Simulation summary

We ran PBEsol on HSE06 geometries on Cu on the Mg site in MgO (space group Fm-3m, #225) (charge +1, spin 1, about Oh symmetry, nucleus: Mg with 6 O at 2.07 to 2.21 Å, 4.24 Å from the atom with the most spin, mean of 6 alike) (remark: the isotropic part lacks core polarization) and found that its A_iso(²⁵Mg) is -0.56 MHz and its b(²⁵Mg) = (A∥ − a)/2 is -0.20 MHz.
We ran transition-state theory on HSE06-D3(BJ)//r2SCAN+rVV10 on the reaction H2O(g) + H* → OH* + H2(g) (exchange with a surface group; the molecule's H atom bonds to the surface group's H atom, and the rest of the molecule stays on the surface) at a surface Al atom on otherwise clean AlN(11-20) (1.07 nm² cell) (remark: not checked against measurements; a lower path may exist; the saddle may be that of another motion) and found that its base-10 log of the elementary-step rate constant, in s⁻¹, from the adsorbed initial state at 1100 °C is 10.6, its base-10 log of the elementary-step rate constant, in s⁻¹, from the adsorbed initial state at 1350 °C is 11.4 and its base-10 log of the elementary-step rate constant, in s⁻¹, from the adsorbed initial state at 1600 °C is 12.1.
We ran RPBE on rescaled r2SCAN geometries on the bound C–vacancy pair, with the vacancy on the Hf site, in HfN (space group Fm-3m, #225) (C coordinated by 1 N, host N off-site, including the vacancy formation energy, C supplied by CH4 with H2 given off, μ_Hf of elemental Hf) (remark: not checked against measurements) and found that its dissolution energy neglecting zero-point vibrations is 5.75 eV and its dissolution energy with r2SCAN zero-point correction is 5.25 eV.
We ran r2SCAN+rVV10 with HSE06 band edges on a B interstitial defect in MgZnSe2 (space group P-4m2, #115) (alloy with ordered site occupancies) (remark: a lower state may be missing; the host's gap may be too narrow) and found that its (3+/+) defect level above the top of the valence band is 1.02 eV, its (3+/+) defect level below the bottom of the conduction band is 1.92 eV, its (+/0) defect level above the top of the valence band is 2.06 eV, its donor ionization energy (+/0) is 0.88 eV, its acceptor ionization energy (0/−) is 2.40 eV and its (0/−) defect level below the bottom of the conduction band is 0.54 eV.
We ran r2SCAN+rVV10 on r2SCAN geometries on the recoil ejection of N from the surface of clean GaN(10-10) (N atom 0.91 Å below the topmost atom, with 4 N-Ga bonds to the surface, recoil along the outward surface normal, 0.99 nm² cell, 0 K) (remark: not checked against measurements) and found that its unrelaxed removal energy of neutral N (all atoms fixed) is 8.28 eV.
When the aqueous cleavage of the Zr-O bond of Zr(OH)F2-OZr(OH)3 (a cluster model of ZrO2) by H3PO4 (3 further explicit waters, etchant at 1 mol/L, a path on which the metal first binds the new group) is calculated with r2SCAN-D4/SMD//B3LYP-D4 (remark: this method missed its lab check; includes the metal's uptake of water; the metal may hold too few waters; forms with a further bridge, which can be much lower, were left out), the Gibbs energy change ΔG for forming the prereaction complex from the separated reactants at 25 °C is -103.1 kJ/mol, the ΔG_TS1 relative to the sum of the isolated reactants (Zr–O bond making, T = 25 °C) is -96.5 kJ/mol, the Gibbs energy change at 25 °C from the separated reactants to the first intermediate (bond uncleaved, metal bearing a new group other than water) is -141.4 kJ/mol, the relative free energy of the second transition structure (H transfer) at 25 °C, with the sum of the isolated reactants set to zero is -119.3 kJ/mol, the Gibbs energy of the 2nd intermediate with respect to the infinitely separated reactants at 25 °C (bond retained, new group other than water coordinated to the metal) is -131.4 kJ/mol and the Gibbs free energy of TS3 (Zr-O bond formation) relative to the separated reactants at 25 °C is -104.0 kJ/mol.
When Pb diffusion along the coincidence interface of Rh(111) with Al-terminated α-Al2O3(0001) (matched at 3:1 surface cells, rotated by 30°, Al2O3 strained by -2.2% and -2.2%) is calculated with RPBE (remark: the same calculation in r2SCAN missed its lab check; an idealized interface; the cell's two interfaces act on each other across the thin layer), the segregation energy from the Rh lattice interior, most stable bulk site as reference (negative = stable segregation) is -1.24 eV.
When the short-circuited TiN(111)/Pca2_1-Hf0.5Zr0.5O2(001)/TiN(111) heterostructure with each electrode terminated by its Ti plane (8 cation planes thick, ordered alloy, rock-salt TiN strained to fit the film, abrupt single-domain model, polarization counted from cubic fluorite, with Y in place of all the outermost cations and 1/2 O removed for each outermost cation at its top interface, polarized toward the top interface) is calculated with RPBE on r2SCAN+rVV10 geometries (remark: not checked against measurements; the reference film became distorted at an interface), the shift in the top-electrode electron injection barrier, referenced to the stoichiometric interface is 0.15 eV.
When an O atom (bonded to 1 In and 2 Ga; to 1 In, 2 Ga and 1 Zn without the defect; 2.57 Å from the defect) at an O vacancy with one H 3.4 Å away (charge -1; as H on metal; the missing O was bonded to 2 Ga and 2 Zn; the metals nearest to the vacant site are Zn at 1.3 Å, Zn at 1.6 Å, Ga at 2.3 Å, In at 2.8 Å and Ga at 3.2 Å) in amorphous InGaZnO4 (cooled at 3 K/ps) is calculated with LAK on r2SCAN geometries (remark: such values missed their lab check; a learned potential made the glass; it may ionize in a larger cell; metals trap two of the electrons, and in HSE06 such forms are almost never as stable as charge +1; the sign means little, as η is near 1), the electric quadrupole coupling constant C_Q of the O-17 nucleus is -3.82 MHz.
We ran PBEsol on HSE06 geometries on F on the O site paired with Zr on the Y site in C-type Y2O3 (charge +1, spin 1/2, on the Y site with 6 O at a mean 2.28 Å, about C1 symmetry, nucleus: F with 3 Y at 2.29 to 2.42 Å, part of the defect, 2.81 Å from the atom with the most spin) (remark: in a test radical the isotropic part was over 25% off the all-electron value) and found that its a_iso(¹⁹F) is 168 MHz and its anisotropic hf coupling A_aniso of ¹⁹F (A∥ = A_iso + 2A_aniso) is 12.2 MHz.
We ran HSE on a Mg-vacancy complex in C (space group Fd-3m, #227) (lowest-energy configuration for each charge state) (remark: the spin is unsure) and found that its ΔEf (q = -1, EF = E_VBM) at a hydrostatic volume change ΔV/V0 = -1.5% is 270 meV, its ΔEf (q = -1, EF = E_VBM) at a hydrostatic volume change ΔV/V0 = +1.5% is -274 meV, its E_f(ε) − E_f(0) for charge state q = -1 with EF at the VBM, biaxial strain ε = -2% in the (001) plane, most favorable orientation is 245 meV, its E_f(ε) − E_f(0) for charge state q = -1 with EF at the VBM, biaxial strain ε = +2% in the (001) plane, most favorable orientation is -1106 meV, its change in defect formation energy at -1% strain under uniaxial stress along [110] for charge state -1, most favorable orientation, Fermi level at the VBM is 39 meV and its change in defect formation energy at +1% strain under uniaxial stress along [110] for charge state -1, most favorable orientation, Fermi level at the VBM is -359 meV.
We ran r2SCAN on HSE06 geometries on Cl on the O site paired with Hf on the Al site in corundum (Al2O3) (charge +1, spin 1/2, about C1 symmetry, nucleus: Al with 5 O at 1.77 to 2.04 Å and 1 Cl at 2.13 Å, 4.06 Å from the atom with the most spin) and found that its ²⁷Al quadrupolar coupling constant is -6.00 MHz and its atomic spin population (Voronoi partitioning) is 0.017 electrons.
When a surface Hf atom (bonded to 6 O, and to 2 F of the adsorbate; 1.6 Å below the adsorbate-free surface's top heavy atom) beside reacted F2 (split into 2 × F (on Hf)) on hydroxylated monoclinic (-111) HfO2 with surface densities of 2.3 × 10¹⁴ cm⁻² terminal OH, 2.3 × 10¹⁴ cm⁻² bridging OH and 2.3 × 10¹⁴ cm⁻² H2O (θ = 0.76 nm⁻²) is calculated with r2SCAN ΔSCF on r2SCAN+rVV10 geometries (remark: its lab check passed, but had no case like this; other products may be lower; less sure for a transition metal in a compound), the EB(Hf 4f7/2) − EB(substrate Hf 4f7/2) is 0.28 eV, the initial-state contribution to the Hf 4f7/2 core-level shift relative to the substrate peak is -0.03 eV and the screening component of the substrate-referenced hafnium 4f7/2 binding-energy shift is 0.31 eV.
We ran HSE06-D3(BJ) on r2SCAN+rVV10 geometries on a ZrSSe (Se-Zr-S from the bottom) on ZrS2 bilayer in AbC BcA stacking (anion positions in capital letters, lowest plane first, strained to remove the lattice mismatch) (remark: not checked against measurements) and found that its electrostatic potential difference (vacuum above minus vacuum below) is 64.6 mV.
We ran DD-r2SCAN on a vacancy of Ca in CaF2 (space group Fm-3m) (net spin 1 μB at charge +1 and 0 μB at charge 0) (remark: one vibration describes it poorly; such barriers missed their lab check, and real ones can be far lower) and found that its non-radiative hole-capture barrier by Marcus theory, starting from charge state 0 is 0.00 eV.
When O on the N site paired with a B-site vacancy in BN (space group F-43m, #216) (charge +1, spin 3/2, about C3v symmetry, nucleus: B with 4 N at 1.56 to 1.57 Å, 3.81 Å from the atom with the most spin, mean of 3 alike) is calculated with r2SCAN on HSE06 geometries (remark: a state with opposed spins is lower; not HSE06's ground state; in a test radical the isotropic part was over 25% off the all-electron value), the a_iso(¹¹B) is 0.52 MHz and the ¹¹B anisotropic hyperfine constant b (A∥ = a + 2b) is 0.48 MHz.
When dissolved Mn in NbSi2 (space group P6222) (rich limits set by the pure elements or spontaneous vacancies, ignoring other compounds) is calculated with RPBE on r2SCAN geometries (remark: not checked against measurements), the Nb-rich equilibrium activation enthalpy of interstitial diffusion, with its most stable site as the zero of energy is 3.22 eV and the Si-rich equilibrium activation enthalpy of interstitial diffusion, with its most stable site as the zero of energy is 3.83 eV.
When Ge on La's site next to Zr on La's site in hexagonal La2O3 (space group P-3m1) (charge -2, atom: Zr with 5 O at 2.02 to 2.18 Å, part of the defect) is calculated with r²SCAN, the net Bader charge on Zr in the ground state is 2.53 e.
When scandium-doped HfO2, antipolar orthorhombic phase (Pbca), 6.25% of cation sites doped, 1.56% of oxygen sites vacant as compensation (polar-phase (001) in-plane lattice, ε∥ = -1%, this phase in its lowest-energy epitaxial orientation, single quasirandom Hf30Sc2O63 supercell) is calculated with LDA (remark: not checked against measurements), the ΔE vs. polar Pca21 film is -19.4 meV per formula unit.
When Ca on the La site in rhombohedral LaAlO3 (space group R-3c, #167) (lowest-energy configuration for each charge state) is calculated with HSEsol (remark: rough, as the host's stress is far from linear; the supercell may bias an open shell's anisotropy; not checked against measurements), the lowest principal value of the defect elastic dipole, q = +1, Fermi energy at the valence-band maximum (expansion positive) is -13.4 eV, the intermediate principal value of the force dipole tensor (elastic dipole, positive for dilation of the crystal) in the +1 charge state, EF at the valence band top is 1.8 eV and the P_max(q = +1, EF = E_VBM), largest eigenvalue of the elastic dipole tensor (positive = expansion) is 5.8 eV.
When the bound P–vacancy pair, with the vacancy on the Al site, in RhAl (space group Pm-3m, #221) is calculated with PBEsol on rescaled r2SCAN geometries (remark: not checked against measurements; the small cell strains the interstitial, raising its energy), the base-10 logarithm of the number of vacancies per host atom needed to bind half of the phosphorus atoms at 100 °C is -72.1, the base-10 logarithm of the number of vacancies per host atom needed to bind half of the phosphorus atoms at 400 °C is -40.0 and the base-10 logarithm of the number of vacancies per host atom needed to bind half of the phosphorus atoms at 800 °C is -25.1.
We ran r²SCAN on an O atom (bonded to 2 In and 2 Zn; 3.47 Å from the defect) at interstitial H (charge +1; as a hydroxyl; nearest metals Zn at 2.5 Å, Zn at 2.5 Å, Zn at 2.5 Å, In at 2.7 Å and In at 2.8 Å) in amorphous indium-zinc oxide (1:1 In:Zn) (remark: such values missed their lab check; a learned potential made the glass; includes a lasting rearrangement of the glass) and found that its electric quadrupole coupling constant C_Q of the O-17 nucleus is 1.75 MHz and its ηQ is 0.89.
We ran rev-vdW-DF2 on SiH4 adsorbed on Ir(211) already carrying 12.8 F adatoms per square nanometre (supercell area of 1.09 nm²) (remark: the layer rearranges into a higher form than its reference, and a lower one may exist; a pose with a barely broken bond is lower; an adsorbed state may be short-lived; it may split as it lands) and found that its Bader net charge Q_ads is 0.96 e, its adsorption-induced work function change is -0.52 eV and its upper end of the adsorbate's harmonic vibrational spectrum is 2196 cm⁻¹.
When Al on the Zr site paired with Ta on the Hf site in HfZrO4 (space group Pc, #7) (polar orthorhombic phase, Hf and Zr in alternate (001) planes, charge +1, spin 1/2, about C1 symmetry, nucleus: Zr with 7 O at 2.04 to 2.48 Å, 2.48 Å from the atom with the most spin) is calculated with r2SCAN on HSE06 geometries (remark: a lower, rearranged state exists), the atomic spin population (Voronoi partitioning) is -0.007 electrons.
When SiH2Cl2* on TaSi2(10-12) (Si-terminated) with 6.5 I per nm² pre-adsorbed (supercell area of 1.53 nm²) is calculated with rev-vdW-DF2 (remark: this method missed its lab check on clean surfaces; the surface itself rearranges; an adsorbed state may be short-lived; it may split as it lands; the search may have missed a lower arrangement of the layer; it binds differently on the clean surface), the change in adsorption energy relative to the clean surface (positive = weaker binding) is 0.53 eV.
We ran r2SCAN ΔSCF on r2SCAN+rVV10 geometries on a surface Rh atom (bonded to 9 Rh, and to C and Ru of the adsorbate; 0.2 Å above the adsorbate-free surface's top heavy atom) beside intact adsorbed Ru(EtCp)2 on pristine rhodium (111) substrate (θ = 1.01 nm⁻²) (remark: its lab check passed, but had no case like this; partly dissociated, with a bond stretched by over 18%) and found that its Rh 3d5/2 core-level binding energy relative to EF (calibrated against one experimental peak) is 307.19 eV, its EB(Rh 3d5/2) − EB(substrate Rh 3d5/2) is -0.03 eV, its initial-state contribution to the Rh 3d5/2 core-level shift relative to the substrate peak is -0.22 eV and its screening component of the substrate-referenced rhodium 3d5/2 binding-energy shift is 0.19 eV.
We ran r2SCAN molecular dynamics on the recoil ejection of CuH from the surface of initially clean Cu(111) surface with H at a coverage of 13.7 × 10¹⁴ cm⁻² (CuH incl. shared ligands, outward surface-normal recoil of 5.716 eV (one trajectory), 9 Cu-Cu, 2 Cu-H, 2 H-Cu surface bonds, Cu 0.79 Å below the top atom, 0.66 nm² cell, 0 K, fragment: kicked atoms plus attached ligands, detached ones removed) and found that its perpendicular kinetic energy of the ejecting fragment, t = 132.57 fs is 0.50 eV and its perpendicular kinetic energy of the ejecting fragment, t = 180.97 fs is 0.27 eV.
We ran r2SCAN+rVV10 on a top Cd atom (originally bonded to 7 F) carrying 1 Br (the surface has 1 F fewer) on CdF2(111) (1.50 nm² cell) and found that its net Bader charge on the Cd atom is 1.45 e, its distance the Cd atom is displaced outwards is 0.02 angstrom, its shortest bond length between the Cd atom and the surface is 2.28 angstrom and its number of bonds anchoring the cadmium atom to the surface that remain is 6.
When the surface step Co(CO)4(ads) → Co(CO)3(ads) + CO(ads) on Co/Si-terminated CoSi(100) with a preadsorbed CO coverage of 3.4 nm⁻² (supercell area of 1.17 nm²) is calculated with harmonic transition-state theory on optB88-vdW//rev-vdW-DF2 (remark: the same calculation in rev-vdW-DF2 missed its lab check on clean surfaces' barriers; it may split as it lands; only an estimate, as no saddle converged; may be too fast, as any rise to the separated fragments isn't counted), the log10(k1/s⁻¹), forward step, T = 200 °C is 13.0, the log10(k1/s⁻¹), forward step, T = 300 °C is 13.1 and the log10(k1/s⁻¹), forward step, T = 400 °C is 13.1.
We ran PBEsol on r2SCAN geometries on amorphous Nb2O5 with one added Rh atom (+2 charge state, Fermi level at the middle of the gap, averaged over supercells using the most stable site in each) (remark: not checked against measurements; a learned potential made the glass) and found that its solution energy referenced to bulk Rh is 0.71 eV and its E_sol (ref. free Rh atom) is -5.96 eV.
We ran RPBE + harmonic transition-state theory on rescaled rev-vdW-DF2 geometries and vibrations on subsurface F migration toward the (111) surface of Mo (most weakly bound atom of a 5.8 atoms/nm² F adlayer (3 per cell), the rest remaining adsorbed, from its most stable site at a depth of 2.15–4.3 Å to its most stable subsurface site within 2.15 Å of the surface) (remark: not checked against measurements) and found that its base-10 logarithm of the rate constant in s⁻¹ at 200 °C is 9.9, its base-10 logarithm of the rate constant in s⁻¹ at 300 °C is 10.4 and its base-10 logarithm of the rate constant in s⁻¹ at 400 °C is 10.8.
We ran HSE on Fe on the Ge site in rutile GeO2 (lowest-energy configuration for each charge state) (remark: the supercell may bias an open shell's anisotropy; not checked against measurements) and found that its lowest principal value of the defect elastic dipole, q = -1, Fermi energy at the valence-band maximum (expansion positive) is 4.1 eV, its intermediate principal value of the force dipole tensor (elastic dipole, positive for dilation of the crystal) in the -1 charge state, EF at the valence band top is 9.8 eV and its P_max(q = -1, EF = E_VBM), largest eigenvalue of the elastic dipole tensor (positive = expansion) is 10.1 eV.